| Compound | Symmetry | System | Theory | Result |
|---|---|---|---|---|
| SrAsH | No. 160 | (0001) plane strained biaxially by -0.75% | vdW-DF-cx | directionally averaged hole effective mass (harmonic mean) 0.237 m_e; E_strain 0.575 meV/atom; ⟨σ∥⟩ (tension positive) -0.571 GPa |
| CdHgZnSe3 | No. 156 | - | Stillinger-Weber (force field) | bulk modulus K 57 GPa |